hydrogenated amorphous SiC with 42 atomic percent hydrogen (simulated as Si40C44H60), one NH3 molecule
functional: transition-state theory on r2SCAN+rVV10
remark: not checked against measurements; the glass is a bond-switching model; uncertain by an order of magnitude or more; a real film may be far more permeable; in some cells a lower path may be missing
log₁₀[P/(mol m⁻¹ s⁻¹ Pa⁻¹)] for the dilute gas at 25 °C, 5-cell median: -38.9
log₁₀[P/(mol m⁻¹ s⁻¹ Pa⁻¹)] for the dilute gas at 200 °C, 5-cell median: -30.5
log₁₀[P/(mol m⁻¹ s⁻¹ Pa⁻¹)] for the dilute gas at 400 °C, 5-cell median: -26.2

α-Al2O3(0001) (hydroxylated, terminal OH: 5.1 nm⁻², bridging OH: 5.1 nm⁻²), band of the bend of OH bonded to three Al (the higher in wavenumber of 2 such; 7 modes per cell), slab model with a cell area of 1.4 nm²
functional: DFT (PBEsol)
remark: such values missed their lab check in r2SCAN+rVV10
intensity-weighted average harmonic wavenumber: 1025 cm-1

an interstitial H2 molecule in amorphous In-Ga oxide (In:Ga = 1:5), Fermi level at the conduction band minimum, against H2 gas
functional: r2SCAN meta-GGA
remark: a learned potential made the glass; not checked against measurements
σ(E_form) over void-adjacent sites (intact H2, q = 0): 0.07 eV

the gas-phase dissociation AlH(iPr)⁺ → AlH⁺ + iPr
functional: ωB97M-V//ωB97X-D3(BJ)
remark: not checked against measurements
energy of dissociation at 0 K: 3.27 eV

α-quartz SiO2 in P3221, N on O's site next to S on O's site, charge +1, atom: S with 1 N at 1.74 Å and 2 Si at 2.19 to 2.29 Å, part of the defect
functional: r2SCAN meta-GGA
ground-state partial charge on sulfur from Bader analysis: -0.42 e

amorphous InGaZnO4, O atom (bonded to 1 In and 2 Ga at 1.82 to 2.23 Å), defect-free, quenched sample 7
functional: LAK on r2SCAN geometries
remark: such values missed their lab check; a learned potential made the glass
NQCC C_Q for ¹⁷O: -2.86 MHz

cubic TaC, B_i diffusion, path: the lowest for long-range travel
functional: DFT (PBEsol)
remark: not checked against measurements
Em: 1.49 eV

OH-terminated β-Ga2O3(010) (5.8 terminal and 5.8 bridging groups per nm²) after exchange of 5.8 OH groups per nm² for chlorine, reaction OH(surface) + 1/2 Cl2(g) → Cl(surface) + 1/2 O2(g) + 1/2 H2(g), in-plane supercell area: 1.37 nm2
functional: r2SCAN+rVV10
remark: not checked against measurements
mean reaction energy between zero coverage and this coverage: 1.15 eV